Computed values

With r2SCAN+rVV10, we obtain for the reaction Hf(NO3)4 → HfN4O12* (with its ring open) at a full inhibitor layer of butanethiol (bound by BuSH → C4H9S* + ½ H2; 5.7 per nm²) on bare Ru(0001) (1.57 nm² cell) (remark: an unconfirmed saddle; the inhibitors move aside, over an unknown barrier) a TS bond length of the reacting N–O pair of 1.69 Å, a TS bond length of the reacting N–Ru pair of 2.79 Å and a TS bond length of the reacting O–Ru pair of 3.31 Å.